Calculations on the reaction [C2H3O2]* + Hf(MeCp)2Me(OMe) → Me* + [C2H3O2]Hf(MeCp)2(OMe) (Hf(MeCp)2Me(OMe) = methoxo(methyl)bis(methylcyclopentadienyl)hafnium) at a full inhibitor layer of acetic acid (bound by AcOH + NH2* → C2H3O2* + NH3; 4.3 per nm²), less one molecule per cell, on amorphous Si3N4 with 4.3 NH2 and 4.3 NH per nm² (1.16 nm² cell, gas at 10 Pa) with transition-state theory on rev-vdW-DF2//r²SCAN+rVV10 (remark: not checked against measurements; an unconfirmed saddle; its edge-sharing tetrahedra may be unusually reactive; one patch of a glass that a learned potential made; the slab has a lower form; with estimated vibrations) yield a log10 of the rate constant of the reaction from the adsorbed state in s⁻¹ (250 °C) of -11.8. With LDA, we obtain for Ga-doped zinc-blende Al0.67Sc0.33N (25% of cations replaced) (σ = 0, single SQS configuration, Al20Sc16Ga12N48) (remark: not checked against measurements) an energy relative to the wurtzite phase of 82.2 meV per formula unit. With ωB97X-D3(BJ), we obtain for the saddle point for the gas-phase SiHCl3 + Si2H6 → SiH3SiHCl2 + SiH3Cl silylation reaction (on the singlet surface) a Si-Cl distance (forming bond) of 2.48 Å and a Si-Cl Mayer bond order (forming bond) of 0.48. With r²SCAN-D4//rev-vdW-DF2, we obtain for solid Sn(tBu)Cl3 (molecular crystal, sp. gr. P21/m, Z(primitive) = 2) (remark: the same calculation in rev-vdW-DF2 missed its lab check on differences between like compounds) a static sublimation energy (no vibrations) of 76.6 kJ/mol, a sublimation enthalpy at 298 K of 72.2 kJ/mol and a D4 dispersion part of the static sublimation energy of 42.0 kJ/mol. With r²SCAN on HSE06 geometries, we obtain for Hf in an interstitial position in Si (charge +2, spin 1, about C3v symmetry, nucleus: Si with 4 Si at 2.33 to 2.36 Å, 4.85 Å from the atom with the most spin, mean of 3 alike) (remark: the ground state is unsure; the isotropic part lacks core polarization) an isotropic ²⁹Si hyperfine coupling a of -10.4 MHz and an axial ²⁹Si hyperfine coupling b (A∥ = a + 2b) of -0.58 MHz. Calculations on an As-for-O substitution in alpha-Al2O3 (chemical potentials referenced to the elemental phases) with HSE06 (remark: an unsure finite-size correction; not checked against measurements) yield a formation energy with Fermi level at valence band top (charge +5) of -3.70 eV. With RPBE on r²SCAN geometries, we obtain for Rh_W substitutional defect in amorphous W2C (site-averaged) (remark: not checked against measurements; a learned potential made the glass) a substitution energy (against bulk Rh and bulk W) of -0.06 eV. With RPBE ΔSCF on r²SCAN+rVV10 geometries, we obtain for a Si atom (in C5H16NSi2; bonded to N and 3 C) of reacted SiMe3(NHSiMe3) (split into C5H16NSi2 (on Ru) and CH3 (on Ru)) on uncovered (0001) face of ruthenium (θ = 0.99 nm⁻²) (remark: its lab check passed, but had no case like this; other products may be lower) a core-level Si 2p3/2 binding energy (from the Fermi level, calibrated to one measured line) of 100.81 eV. Calculations on H loss from cyclo[CH2CH2CH2CH2CHCH]* to the surface, giving cyclo[CH2CH2CH2CHCHCH]* + H*, on N/Ti-terminated TiN(100) with harmonic transition-state theory on rev-vdW-DF2 (remark: this method missed its lab check on barriers) yield a log10 of the forward rate constant in s⁻¹ (200 °C) of 0.5, a log10 of the forward rate constant in s⁻¹ (300 °C) of 2.5, a log10 of the forward rate constant in s⁻¹ (400 °C) of 3.9, a log10 of the backward rate constant in s⁻¹ (300 °C, per site at unit coverages) of 7.0 and a log10 of the reaction probability per collision from the gas (300 °C) of -8.4. With BEEF-vdW on rev-vdW-DF2 geometries, we obtain for an ordered monolayer of the carboxylic acid C11H5F17O2 (R-COOH → RCOO* + H*, R = 1H,1H,2H,2H-perfluorodecyl, H* on a surface anion) on bare (-111) surface of the monoclinic polymorph of HfO2 (Γ = 3.44 molecules nm⁻², 3/cell) (remark: not checked against measurements) a reaction energy per molecule (from the uncoated surface and the gas, negative if favourable) of -2.74 eV. Calculations on Rh on Mo's site in amorphous Mo2C (mean over sites) with r2SCAN (remark: a learned potential made the glass) yield a Bader charge of Rh of -0.52 e, a Bader volume of Rh of 15.8 Å³, a magnetic moment of Rh of 0.0 μB and a distance from Rh to its nearest atom of 2.18 Å. With LAK on r²SCAN geometries, we obtain for a Ga atom (neighbours O at 1.83, 1.83, 1.84 and 1.88 Å; nearest metal Zn at 2.95 Å; 4.49 Å from the defect) at an O vacancy (charge +1; the missing O was bonded to 2 Ga and 1 Zn; nearest metals Zn at 1.5 Å, Ga at 1.8 Å, Ga at 3.0 Å, Ga at 3.1 Å and Ga at 3.3 Å) in amorphous Ga-Zn oxide (Ga:Zn = 1:1) (remark: not checked against measurements; a learned potential made the glass; the isotropic part lacks core polarization; this form is never the stable one in HSE06) an isotropic ⁶⁹Ga hyperfine coupling of 51.9 MHz, a principal ⁶⁹Ga hyperfine value (smallest in size) of 47.7 MHz, a principal ⁶⁹Ga hyperfine value (middle in size) of 48.6 MHz and a principal ⁶⁹Ga hyperfine value (largest in size) of 59.3 MHz. Calculations on regular network Zn-O bond near the interface of a-InGaZn4O7 with an a-HfO2 overlayer (0.2 Å into the amorphous HfO2 from interface 1, total charge 0, reaction: Zn-O + H2 → Zn-H + H-O) with RPBE + transition-state theory with a kT/h prefactor (remark: one path at one site in one model; an end point may not be fully relaxed; the reactants have a lower arrangement; not checked against measurements) yield a log10 of the zero-point-corrected forward rate per second (at 125 °C) of 9.6 and a log10 of the zero-point-corrected forward rate per second (at 400 °C) of 11.2. Calculations on a surface O atom (bonded to 6 La; 2.1 Å below the surface's top heavy atom; one of 9 alike) of bare hexagonal La2O3(0001) with r²SCAN+rVV10 yield a shortest bond length O-La of 2.71 Å and a longest bond length O-La of 2.72 Å. Calculations on the gas-phase dissociative ionization e⁻ + α-terpinene → C7H9⁺ (SMILES CC1=CC=[C]CC1) + iPr + 2 e⁻ (parent molecule: 1-isopropyl-4-methyl-1,3-cyclohexadiene) with CCSD(T)//ωB97X-D3(BJ) (remark: a ground state's spin is unsure) yield a thermochemical threshold energy at 0 K of 11.77 eV. Calculations on the loss of one H atom from adsorbed CH3CC to the Mo(321) surface, leaving CH2CC* and H* with rev-vdW-DF2 yield a C-H distance in the transition state (breaking bond) of 1.54 Å, a magnitude of the transition state's imaginary frequency (rigid slab) of 1019 cm-1, a net Bader charge on the adsorbate in the transition state of -1.54 e and a zero-point correction to the forward barrier of -0.14 eV.